First-principles data

Y₅AgAl₄ (space group P4/mmm) by r2SCAN -> volume-normalized absorption cross section of a small nanosphere in water (400–700 nm) 14 μm²/μm³, volume-normalized absorption cross section of a small nanosphere in water (700–1350 nm) 3.7 μm²/μm³
Cu₆Zn₂Sn (space group C2/m) by r2SCAN -> volume-normalized absorption cross section of a small nanosphere in water (400–700 nm) 18 μm²/μm³, volume-normalized absorption cross section of a small nanosphere in water (700–1350 nm) 2.7 μm²/μm³
TiV2Al (space group F-43m) by r2SCAN -> volume-normalized absorption cross section of a small nanosphere in water (400–700 nm) 12 μm²/μm³, volume-normalized absorption cross section of a small nanosphere in water (700–1350 nm) 3.7 μm²/μm³
Mg₃TiIr₄ (space group P4/mmm) by r2SCAN -> volume-normalized absorption cross section of a small nanosphere in water (400–700 nm) 13 μm²/μm³, volume-normalized absorption cross section of a small nanosphere in water (700–1350 nm) 7.6 μm²/μm³
BaCoAl₄ (space group Pmma) by r2SCAN -> volume-normalized absorption cross section of a small nanosphere in water (400–700 nm) 13 μm²/μm³, volume-normalized absorption cross section of a small nanosphere in water (700–1350 nm) 5.7 μm²/μm³
Mg₂IrIn (space group P4/mmm) by r2SCAN -> volume-normalized absorption cross section of a small nanosphere in water (400–700 nm) 17 μm²/μm³, volume-normalized absorption cross section of a small nanosphere in water (700–1350 nm) 3.8 μm²/μm³
SrAg₃Ga (space group I4mm) by r2SCAN -> volume-normalized absorption cross section of a small nanosphere in water (400–700 nm) 28 μm²/μm³, volume-normalized absorption cross section of a small nanosphere in water (700–1350 nm) 4.1 μm²/μm³
Y2Pt4InGe3 (space group P-4m2) by r2SCAN -> volume-normalized absorption cross section of a small nanosphere in water (400–700 nm) 20 μm²/μm³, volume-normalized absorption cross section of a small nanosphere in water (700–1350 nm) 7.6 μm²/μm³
Zn₆Ga₂Al (space group C2/m) by r2SCAN -> volume-normalized absorption cross section of a small nanosphere in water (400–700 nm) 5.8 μm²/μm³, volume-normalized absorption cross section of a small nanosphere in water (700–1350 nm) 2.1 μm²/μm³
HfTiCSe (space group P-6m2) by r2SCAN -> volume-normalized absorption cross section of a small nanosphere in water (400–700 nm) 19 μm²/μm³, volume-normalized absorption cross section of a small nanosphere in water (700–1350 nm) 6.0 μm²/μm³
Sc₂RuSi₂ (space group P4/mbm) by r2SCAN -> volume-normalized absorption cross section of a small nanosphere in water (400–700 nm) 14 μm²/μm³, volume-normalized absorption cross section of a small nanosphere in water (700–1350 nm) 6.5 μm²/μm³
Ca4RuGa (space group C2/c) by r2SCAN -> volume-normalized absorption cross section of a small nanosphere in water (400–700 nm) 24 μm²/μm³, volume-normalized absorption cross section of a small nanosphere in water (700–1350 nm) 5.8 μm²/μm³
NbCo₂Ru (space group P4/mmm) by r2SCAN -> volume-normalized absorption cross section of a small nanosphere in water (400–700 nm) 8.3 μm²/μm³, volume-normalized absorption cross section of a small nanosphere in water (700–1350 nm) 3.4 μm²/μm³
SrIn₂Sn₂ (space group P3̄m1) by r2SCAN -> volume-normalized absorption cross section of a small nanosphere in water (400–700 nm) 9.2 μm²/μm³, volume-normalized absorption cross section of a small nanosphere in water (700–1350 nm) 2.5 μm²/μm³
Ba₂Ir₂Si₂B (space group C2/m) by r2SCAN -> volume-normalized absorption cross section of a small nanosphere in water (400–700 nm) 16 μm²/μm³, volume-normalized absorption cross section of a small nanosphere in water (700–1350 nm) 8.6 μm²/μm³
FeRh₂Zn (space group P4/mmm) by r2SCAN -> volume-normalized absorption cross section of a small nanosphere in water (400–700 nm) 10 μm²/μm³, volume-normalized absorption cross section of a small nanosphere in water (700–1350 nm) 4.4 μm²/μm³